CaPd4 [I4/m] by DFT (r2SCAN) => maximum ρλ over the transport axes 26.0 ×10⁻¹⁶ Ω m²
Zr2Fe2GeSiC [Cm] by DFT (r2SCAN) => maximum ρλ over the transport axes 36.4 ×10⁻¹⁶ Ω m²
YPt2Zn9 [I41/amd] by DFT (r2SCAN) => maximum ρλ over the transport axes 23.5 ×10⁻¹⁶ Ω m²
Ru2TiGe [P4/mmm] by DFT (r2SCAN) => maximum ρλ over the transport axes 159 ×10⁻¹⁶ Ω m²
Pt6Ge2Si [P-62m] by DFT (r2SCAN) => maximum ρλ over the transport axes 25.0 ×10⁻¹⁶ Ω m²
Sc2Pt4GaSn [Amm2] by DFT (r2SCAN) => maximum ρλ over the transport axes 38.7 ×10⁻¹⁶ Ω m²
Sc3CuN [Imma] by DFT (r2SCAN) => maximum ρλ over the transport axes 27.1 ×10⁻¹⁶ Ω m²
ScCo5Al4 [P4/mmm] by DFT (r2SCAN) => maximum ρλ over the transport axes 25.8 ×10⁻¹⁶ Ω m²
Ti4IrAl [C2/m] by DFT (r2SCAN) => maximum ρλ over the transport axes 27.3 ×10⁻¹⁶ Ω m²
La2YPd9 [P4/mmm] by DFT (r2SCAN) => maximum ρλ over the transport axes 31.3 ×10⁻¹⁶ Ω m²
MnCoZn4 [C2/m] by DFT (r2SCAN) => maximum ρλ over the transport axes 30.5 ×10⁻¹⁶ Ω m²
Ce2Rh2Ga [C2/c] by DFT (r2SCAN) => maximum ρλ over the transport axes 27.9 ×10⁻¹⁶ Ω m², charge-current spin polarization P_j -48 %